Calculated properties

Th(C₂O₄)₂·2H₂O (space group C2/c) | r2SCAN+rVV10 | mean Bader basin volume (Th) 16.5 Å³ | mean Bader basin volume (H) 1.8 Å³ | mean Bader basin volume (C) 5.1 Å³ | mean Bader basin volume (O) 15.7 Å³
C₈H₂₄La₂O₂₀P₄ (space group P1̄) | r2SCAN+rVV10 | mean Bader basin volume (La) 18.3 Å³ | mean Bader basin volume (H) 2.9 Å³ | mean Bader basin volume (C) 11.1 Å³ | mean Bader basin volume (P) 3.4 Å³ | mean Bader basin volume (O) 17.3 Å³
Zn₂BiKCl₈ (space group R3̄) | r2SCAN+rVV10 | mean Bader basin volume (K) 24.3 Å³ | mean Bader basin volume (Bi) 20.2 Å³ | mean Bader basin volume (Zn) 12.5 Å³ | mean Bader basin volume (Cl) 30.8 Å³
Y8CuGa2 (space group C2/m) | r2SCAN | mean Bader basin volume (Y) 23.2 Å³ | mean Bader basin volume (Cu) 35.8 Å³ | mean Bader basin volume (Ga) 37.9 Å³
AuPd₃La₂Si₄ (space group P4̄m2) | r2SCAN | mean Bader basin volume (La) 20.8 Å³ | mean Bader basin volume (Pd) 20.2 Å³ | mean Bader basin volume (Au) 22.3 Å³ | mean Bader basin volume (Si) 15.5 Å³
Hf4CN (space group I41md) | r2SCAN | mean Bader basin volume (Hf) 17.0 Å³ | mean Bader basin volume (C) 14.8 Å³ | mean Bader basin volume (N) 12.0 Å³
Cs₂KCoC₆N₆ (space group P2₁/c) | r2SCAN | mean Bader basin volume (Cs) 40.1 Å³ | mean Bader basin volume (K) 21.0 Å³ | mean Bader basin volume (Co) 7.7 Å³ | mean Bader basin volume (C) 10.6 Å³ | mean Bader basin volume (N) 24.6 Å³
zinc pyroarsenate (space group C2/m) | r2SCAN | mean Bader basin volume (Zn) 9.5 Å³ | mean Bader basin volume (As) 7.1 Å³ | mean Bader basin volume (O) 13.9 Å³
In₄Zn₃Ba₂Ge (space group P4̄m2) | r2SCAN | mean Bader basin volume (Ba) 28.1 Å³ | mean Bader basin volume (Zn) 21.8 Å³ | mean Bader basin volume (In) 27.5 Å³ | mean Bader basin volume (Ge) 26.3 Å³
Fe₇P₁₂TeO₄₈ (space group P1) | r2SCAN+U | mean Bader basin volume (Fe) 7.2 Å³ | mean Bader basin volume (P) 2.8 Å³ | mean Bader basin volume (Te) 8.1 Å³ | mean Bader basin volume (O) 15.7 Å³
KTe₂O₆ (space group C2/m) | r2SCAN | mean Bader basin volume (K) 21.5 Å³ | mean Bader basin volume (Te) 10.0 Å³ | mean Bader basin volume (O) 14.9 Å³
marcasite-type iron diselenide (space group Pnnm) | r2SCAN | mean Bader basin volume (Fe) 10.3 Å³ | mean Bader basin volume (Se) 19.5 Å³
Sm₅Si₃C (space group P6₃/mcm) | r2SCAN | mean Bader basin volume (Sm) 19.9 Å³ | mean Bader basin volume (Si) 32.9 Å³ | mean Bader basin volume (C) 17.4 Å³
In₂AuPd (space group P3̄m1) | r2SCAN | mean Bader basin volume (Pd) 20.4 Å³ | mean Bader basin volume (Au) 24.8 Å³ | mean Bader basin volume (In) 19.9 Å³
HfAuAl2 (space group P4/mmm) | r2SCAN | mean Bader basin volume (Hf) 15.0 Å³ | mean Bader basin volume (Au) 26.4 Å³ | mean Bader basin volume (Al) 13.4 Å³
C₁₀H₁₆MoN₆ (space group P1̄) | r2SCAN+rVV10 | mean Bader basin volume (Mo) 16.2 Å³ | mean Bader basin volume (C) 7.3 Å³ | mean Bader basin volume (N) 12.7 Å³ | mean Bader basin volume (H) 6.8 Å³
LiCa2Zn2P3 (space group P63/mmc) | r2SCAN | mean Bader basin volume (Li) 3.3 Å³ | mean Bader basin volume (Ca) 13.7 Å³ | mean Bader basin volume (Zn) 14.3 Å³ | mean Bader basin volume (P) 31.0 Å³
Bi₂AgO₄ (space group P4/ncc) | r2SCAN | mean Bader basin volume (Ag) 15.4 Å³ | mean Bader basin volume (Bi) 23.1 Å³ | mean Bader basin volume (O) 14.1 Å³
Al₂La₂Ge₂C (space group C2/m) | r2SCAN | mean Bader basin volume (La) 22.3 Å³ | mean Bader basin volume (Al) 7.4 Å³ | mean Bader basin volume (Ge) 33.4 Å³ | mean Bader basin volume (C) 19.7 Å³
Mg2CoIr5B2 (space group P4/mbm) | r2SCAN | mean Bader basin volume (Mg) 5.0 Å³ | mean Bader basin volume (Co) 9.9 Å³ | mean Bader basin volume (Ir) 19.1 Å³ | mean Bader basin volume (B) 6.2 Å³
C₃H₄BrCdN₃S (space group P2₁/c) | r2SCAN+rVV10 | mean Bader basin volume (Cd) 17.9 Å³ | mean Bader basin volume (C) 8.4 Å³ | mean Bader basin volume (N) 12.3 Å³ | mean Bader basin volume (H) 6.3 Å³ | mean Bader basin volume (S) 27.8 Å³ | mean Bader basin volume (Br) 42.2 Å³
AuPt₄Y₂Si₃ (space group P4̄m2) | r2SCAN | mean Bader basin volume (Y) 14.7 Å³ | mean Bader basin volume (Pt) 23.2 Å³ | mean Bader basin volume (Au) 20.2 Å³ | mean Bader basin volume (Si) 12.1 Å³
Cu₂LaGeP (space group P4/nmm) | r2SCAN | mean Bader basin volume (La) 20.6 Å³ | mean Bader basin volume (Cu) 13.3 Å³ | mean Bader basin volume (Ge) 18.7 Å³ | mean Bader basin volume (P) 20.1 Å³
Ga₃Pt₁₂Ni (space group P4/mmm) | r2SCAN | mean Bader basin volume (Ni) 9.9 Å³ | mean Bader basin volume (Pt) 16.3 Å³ | mean Bader basin volume (Ga) 10.2 Å³